monoclinic ZrO2 (P21/c), Ge on Zr's site next to Si on Zr's site, in its lowest form at each charge / DFT-HSE06 (remark: the supercell may bias an open shell's anisotropy; not checked against measurements) / slope of the formation energy with tensile biaxial strain in the (001) plane (charge +1, Fermi level at the valence band top): 198 meV/% / slope of the formation energy with tensile strain under uniaxial stress along [100] (charge +1, Fermi level at the valence band top): 30 meV/%
quartz (SiO<sub>2</sub>) (P3<sub>2</sub>21), Sn–Li defect pair (Sn<sub>Si</sub>–Li<sub>i</sub>), lowest-energy configuration for each charge state / DD-r²SCAN (remark: the supercell may bias an open shell's anisotropy; not checked against measurements) / slope of the formation energy with tensile biaxial strain in the (001) plane (charge 0): -172 meV/% / slope of the formation energy with tensile strain under uniaxial stress along [100] (charge 0, minimum over orientations): -112 meV/% / slope of the formation energy with tensile strain under uniaxial stress along [100] (charge 0, maximum over orientations): -33 meV/%
alpha-Al2O3 (R-3c), Mg on Al's site next to a vacancy of Al, in its lowest form at each charge / DFT-HSE06 (remark: the spin is unsure; the supercell may bias an open shell's anisotropy; not checked against measurements) / slope of the formation energy with tensile biaxial strain in the (001) plane (charge -1, Fermi level at the valence band top): -293 meV/% / slope of the formation energy with tensile strain under uniaxial stress along [100] (charge -1, Fermi level at the valence band top, minimum over orientations): -127 meV/% / slope of the formation energy with tensile strain under uniaxial stress along [100] (charge -1, Fermi level at the valence band top, maximum over orientations): -56 meV/%
monoclinic HfO<sub>2</sub> (P2<sub>1</sub>/c), Mg–Nb defect pair (Mg<sub>Hf</sub>–Nb<sub>Hf</sub>), lowest-energy configuration for each charge state / DD-r²SCAN (remark: the pair may not be bound; the supercell may bias an open shell's anisotropy; not checked against measurements) / slope of the formation energy with tensile biaxial strain in the (001) plane (charge -3, Fermi level at the valence band top): -115 meV/% / slope of the formation energy with tensile strain under uniaxial stress along [100] (charge -3, Fermi level at the valence band top): -163 meV/%